Calculated properties

Compound  Symmetry  System  Method  Remark  Result
monoclinic ZrO2  P2_1/c, #14  zirconium-site iridium, total spin moment of 4 μB in the +3 charge state and 3 μB in the +2 charge state  HISS  the spin is unsure  mass-weighted displacement ΔQ between the charge states (+3/+2) 2.64 amu^½ Å; largest displacement of an atom between the charge states (+3/+2) 0.15 Å
nitrided 4H-SiC/SiO2 stack with (0001) and (000-1) interfaces  -  C atom (bonded to 4 Si at 1.88 to 1.91 Å; 2.8 Å from the defect's centre; 1.3 Å into the 4H-SiC from the interface at the Si face (0001) of 4H-SiC) at interstitial H (charge 0; spin moment 1 μB; 1.5 Å into the amorphous SiO2 from the interface at the Si face (0001) of 4H-SiC) in a stack  PBEsol ΔSCF on HSE06 geometries  atoms' shifts narrowly missed their lab check; one small model of the interface; includes a wider rearrangement of the stack; atoms move off their sites  initial-state part of the C 1s shift (relative to the mean line inside the 4H-SiC without the defect) 0.14 eV; final-state (screening) part of the C 1s shift (relative to the mean line inside the 4H-SiC without the defect) 0.01 eV
Nb  Im-3m  La migration by the vacancy mechanism, on Nb's site, paired with a vacancy of Nb  r²SCAN  -  Bader charge of La (at the transition state) 0.34 e; magnetic moment of La (at the transition state) 0 μB; relaxation volume (at the transition state) 2.2 Å³; shortest La-Nb distance (at the transition state) 2.88 Å
Al(N(CH3)2)2Cp adsorbed on Al-terminated D023-ZrAl3(110)  -  -  optB88-vdW//rev-vdW-DF2  the same calculation in rev-vdW-DF2 missed its lab check on binding energies  harmonic free energy of adsorption at 10 Pa (200 °C) -1.37 eV; harmonic free energy of adsorption at 10 Pa (300 °C) -1.03 eV; harmonic free energy of adsorption at 10 Pa (400 °C) -0.69 eV
ZrSiO4  I4_1/amd, #141  lanthanum–lanthanum defect pair (La_Zr–La_Zr), charge -1, spin 1/2, about Cs symmetry, nucleus: Zr with 8 O at 2.08 to 2.32 Å, 4.53 Å from the atom with the most spin  HSE  the isotropic part lacks core polarization  axial ⁹¹Zr hyperfine coupling b (A∥ = a + 2b) -2.78 MHz
CHC-covered Ir(100)  -  periodic surface cell of 1.19 square nanometres  rev-vdW-DF2  -  work function (6.7 per nm²) 3.80 eV; mean Bader charge per adsorbate (6.7 per nm²) -0.45 e; work function (7.6 per nm²) 3.60 eV; mean Bader charge per adsorbate (7.6 per nm²) -0.45 e; work function (8.4 per nm²) 3.64 eV; mean Bader charge per adsorbate (8.4 per nm²) -0.44 e
initially clean W(110) with 28.3 F atoms added per nm²  -  recoil ejection of F from the surface, F recoil perpendicular to and away from the surface, outermost site, 1 F–W surface bond, cell area 0.85 nm², 0 K  r²SCAN  this method missed its lab check on differences between elements' cohesive energies  frozen-atom removal energy (to take neutral F far away with every atom frozen) 6.42 eV
amorphous Ga-Zn oxide (Ga:Zn = 1:5)  -  Ga atom (bonded to 4 O at 1.83 to 1.85 Å), defect-free, quenched sample 3  r²SCAN with semicore states  such values missed their lab check; a learned potential made the glass  quadrupole coupling C_Q of ⁷¹Ga 12.9 MHz